First-principles data

We ran r2SCAN+rVV10 on NdRu2Ir2B4 (P42) and found that its mass density is 11.35 g cm⁻³, its energy above the convex hull of competing phases is 21 meV per atom and its Fermi-level density of states is 0.26 per eV per atom.